Zr6CuBi2 (P-62m) by PBEsol + spin-orbit coupling → superconducting temperature at other mu star (0.10) 0.41 K, superconducting temperature at other mu star (0.16) 0.00 K
cubic ordered In0.75Al0.25P (P-43m) by r²SCAN → mean phonon frequency (In) 123 cm-1, mean phonon frequency (Al) 295 cm-1, mean phonon frequency (P) 294 cm-1